Fe4ZnGa(100) surface in C2/m, monoclinic, slab thickness = 10.5 Å by DFT-r2SCAN => E_surf 2.37 J m⁻²
Hf2Zr2Nb3N7(100) surface in C2/m, monoclinic, slab thickness = 9.9 Å by HSE12+SOC (remark: doubtful: it includes the strain energy of another functional's geometry) => E_surf 2.18 J m⁻²
Al4PAs2Sb in I-42m, (100) surface, 11.5 Å film by PBEsol+D3(BJ) (remark: doubtful: it includes the strain energy of another functional's geometry) => E_surf 1.31 J m⁻²
TlFeBr4(001) surface in Pnna, orthorhombic, slab thickness = 10.1 Å by HISS (remark: not the ground state; doubtful: it includes the strain energy of another functional's geometry) => E_surf 0.03 J m⁻²
Bi2Te2Se(010) surface in P21/m, monoclinic, slab thickness = 8.7 Å by DFT-HSE06 => E_surf 0.15 J m⁻²
Zr4N(110) surface in Cmce, orthorhombic, slab thickness = 11.1 Å by MS-B86bl (remark: doubtful: it includes the strain energy of another functional's geometry) => E_surf 2.21 J m⁻²
Rb2Cd2OSe2(010) surface in C2/m, monoclinic, slab thickness = 10.6 Å by r2SCAN+D4 (remark: doubtful: it includes the strain energy of another functional's geometry) => E_surf 0.51 J m⁻²
La3Pd3Ge(010) surface in Imm2, orthorhombic, slab thickness = 6.5 Å by DFT-PBEsol => E_surf 1.16 J m⁻²